monoclinic TiHf$_{2}$S$_{2}$Se$_{4}$ (C2/m, no. 12), 2D slab, 1 monolayer / rVV10 / E$_{vac}$ − E$_{CBM}$ 5.47 eV
In4Se3S, As substituting for Se (site 3 of 3) in a sheet, 1 in 12 / HISS (remark: doubtful) / E$_{vac}$ − E$_{CBM}$ 5.48 eV
Tl4ZrSe4 (C2/m), sheet, 1 layer / HSE06 / E$_{vac}$ − E$_{CBM}$ 3.07 eV
SnTeS4 (Pmn21), sheet, 3 layers / r²SCAN+D3(BJ) / E$_{vac}$ − E$_{CBM}$ 5.11 eV